Simulation summary

InGaZnO$_{4}$ (amorphous, quench rate = 3 K/ps), Zn atom (bonded to 4 O at 1.98 to 2.01 Å), melt-quench model no. 8, without defects by r2SCAN (remark: such values missed their lab check; a learned potential made the glass) → ⁶⁷Zn C_Q -12.4 MHz, EFG tensor asymmetry 0.41